DFT results

r2SCAN+rVV10 run on hydroxylated m-HfO2(-111) with terminal and bridging OH coverages of 2.3 and 2.3 nm⁻², surface Hf atom (bonded to 6 O, and to O of the adsorbate; 1.8 Å below the adsorbate-free surface's top heavy atom) beside intact adsorbed MeOH, surface coverage 0.76 nm⁻² finished: length of the shortest hafnium–oxygen bond = 2.06 Å, longest Hf-O bond distance = 2.25 Å, surface–adsorbate Hf–O bond length = 2.28 Å